Q: What does DFT-PBEsol give for V_Hf[0] (site 1 of 3) in Hf5N6Y [C2/m, #12] (36-atom cell)?
A: The density of electronic states g(E) within roughly 0.4 eV on either side of the Fermi level is 0.214 states/eV per atom.

Task: estimate the DFT-PBEsol result for Sn_Bi in BiGa2Sb [P-4m2, #115] (1 in 8).
Answer: calculated energy separation between the highest filled and lowest empty states 0.000 eV

Q: What does DFT-HSE06 give for Pd substituting for Pt in ScPtGe [Pnma] (1 in 8)?
A: The density of electronic states g(E) within roughly 0.4 eV on either side of the Fermi level is 0.303 states/eV per atom.

Q: What does PBEsol+DMFT give for Ni3Rh [I4/mmm, #139]?
A: The maximum dynamically screened moment of a d shell in the paramagnetic state is 0.252 Bohr magnetons, the largest instantaneous d-shell moment m_inst is 1.233 Bohr magnetons and the quasiparticle mass enhancement factor m*/mb is 1.776.

Task: estimate the DFT-r2SCAN result for the (110) surface of Sr2Ca [I4/mmm] (14.5 Å film).
Answer: vacuum work function 2.59 eV

Task: estimate the vdW-DF2 result for Ga2Al2B2AsP5 [C2].
Answer: mh* (harmonic average over directions) 0.282 m_e

Task: estimate the r²SCAN+rVV10 result for the (100) surface of BaY2O2 [I4/mmm] (7.9 Å film).
Answer: vacuum work function 2.42 eV

Task: estimate the r²SCAN+SOC result for LiLuTe2 [R-3m].
Answer: mh* (harmonic average over directions) 0.332 m_e

Task: estimate the DFT-r2SCAN result for a neutral Al-on-Si antisite in CoAlSi [F-43m] (24-atom cell, from the pure elements).
Answer: defect formation energy 0.45 eV

Q: What does EAM (force field) give for Al6Ta [I4/mmm, #139] (remark: doubtful: it relaxed to a cell whose proportions differ from the given one's by over 8%)?
A: The single-crystal elastic constant C44 is 22.64 GPa, the Poisson's ratio (Hill) is 0.397, the speed of sound (longitudinal, polycrystalline) is 3.986 km s⁻¹, the S-wave velocity of the polycrystalline material is 1.647 km s⁻¹ and the Debye characteristic temperature from elastic data is 216.1 K.

Task: estimate the DFT-r2SCAN result for Ta substituting for V in MgVO3 [Cmcm] (1 in 6) (remark: doubtful).
Answer: total spin magnetic moment of the cell 6 Bohr magnetons

Q: What does r²SCAN+SOC give for the (110) surface of AuHfPt2 [P4/mmm, #123] (4.9 Å film) (remark: doubtful)?
A: The vacuum work function is 4.67 eV.

Q: What does WC give for ordered Na0.125Li0.875 [Im-3m, #229]?
A: The average volume per atom is 22.4 A^3/atom.

Q: What does r²SCAN+rVV10 give for CsVSSe2 [P-1]?
A: The maximum local spin moment is 1.028 Bohr magnetons.

Task: estimate the DFT-r2SCAN result for Li_Zn in Rh4ScZnZr2 [R-3m, #166] (1 in 4).
Answer: density of electronic states g(E) within roughly 0.4 eV on either side of the Fermi level 0.510 states/eV per atom

Task: estimate the vdW-DF-cx result for Zn substituting for Bi in BiFeO3 [R-3] (1 in 8).
Answer: calculated energy separation between the highest filled and lowest empty states 0.000 eV

Q: What does DFT-r2SCAN give for a neutral Cu vacancy in Y2Rh3Cu [R-3m] (24-atom cell, from the pure elements)?
A: The defect formation energy is 1.94 eV.

Q: What does DFT-r2SCAN give for the (100) surface of SrNiSiN [P4/nmm] (5.6 Å film)?
A: The mean distance to the closest neighbouring atom is 2.025 Å, the z_max − z_min of the slab's atomic positions is 4.008 Å and the minimum nearest-neighbour distance is 1.660 Å.

Task: estimate the DFT-r2SCAN result for InSbO3 [R3m].
Answer: conduction-band effective mass 0.47 m_e

Task: estimate the DFT-r2SCAN result for NiPd3Pt4Sn4 [Cm, #8].
Answer: mean bond length at the Pd site for 11-fold coordination 2.911 Å and mean bond length at the Ni site for 11-fold coordination 2.883 Å

Q: What does DFT-r2SCAN give for Hf_Ti in NTi2Zn MAX phase (1 in 16)?
A: The density of electronic states g(E) within roughly 0.4 eV on either side of the Fermi level is 0.483 states/eV per atom.

Q: What does DFT-PBEsol give for Sc3Co2Al4 [P-6]?
A: The a is 7.227 Å and the cell length c is 3.204 Å.

Task: estimate the mBEEF result for a sheet of Hf3S2SeTe3 [R3] (1 layer) (remark: doubtful: it includes the strain energy of another functional's geometry).
Answer: ΔEf -1.23 eV per atom

Task: estimate the BEEF-vdW result for the (001) surface of Cs4O4Ru [I4/m, #87] (5.9 Å film) (remark: not the ground state; doubtful: the result may have an error that comes from the set-up or the analysis).
Answer: conduction band minimum below the vacuum level 1.77 eV